{"compound": "Mo2VO6", "space_group": "P4_2/mnm", "method": "r²SCAN+U", "electronic density of states at the Fermi level N(EF) [per eV per atom]": 0.196}